Compound & Space group & Case & Theory & Lowest plasmon energy for the most conductive or the average polarisation [eV] \\
\hline
rhombohedral Na₂Cu₂S₂Br & R-3m & - & r2SCAN+rVV10, for the best-conducting or the mean polarisation & 1.55 \\
tetragonal SrCd₄ & I4/mmm & wavelength: 300, thickness: 10 & PBEsol, for the best-conducting or the mean polarisation & 7.82 \\
tetragonal calcium nickel nitride (CaNiN) & P4/mmm & wavelength: 633, thickness: 10 & PBEsol, for the best-conducting or the mean polarisation & 8.06 \\
TiSBr & Pmmn & - & r2SCAN, for the best-conducting or the mean polarisation & 1.73 \\